Simulation summary

PBEsol gives Sn substituting for Hf in epsilon-HfH2 (I4/mmm) (1 in 16) a DOS within ~0.4 eV of EF of 0.239 states/eV per atom.
PBE+D3(BJ) predicts that a neutral Se-site vacancy (V_Se) (site 1 of 2) in Pt3S2Se4 (C2/m) (27-atom supercell, referenced to the pure elements) has a formation energy E_f of 2.1 eV.